First-principles data

- Ag2AlGaS4 in C2/m: GGA-PBEsol (remark: doubtful) hole eff. mass (directional harmonic avg.) 0.580 m₀